Calculated properties

At the ωB97X-D3(BJ) level, the gas-phase protolysis Ru(Me-amd)2(CO)2 + H2O2 → Ru(Me-amd)(OOH)(CO)2 + HMe-amd (HMe-amd: N,N'-dimethylacetamidine, Me-amd: N,N'-dimethylacetamidinate) shows a Ru-O distance (new bond in the first product) of 2.02 Å, a Ru-O Mayer bond order (new bond in the first product) of 0.95, a Hirshfeld charge on the Ru in the first product of 0.42 e, a H-N distance (new bond in the second product) of 1.00 Å and a H-N Mayer bond order (new bond in the second product) of 0.97.
According to ωB97X-D3(BJ), the product complex of the gas-phase protolysis Ru(acac)3 + HI → Ru(acac)2I + Hacac (doublet; Hacac: acetylacetone (enol), acac: acetylacetonate) has a Ru-O distance (bond that the reaction breaks) of 2.10 Å, a Ru-O Mayer bond order (bond that the reaction breaks) of 0.25, a H-I distance (bond that the reaction breaks) of 4.43 Å, a H-I Mayer bond order (bond that the reaction breaks) of 0.00, a Ru-I distance (bond that the reaction forms) of 2.63 Å and a Ru-I Mayer bond order (bond that the reaction forms) of 1.00.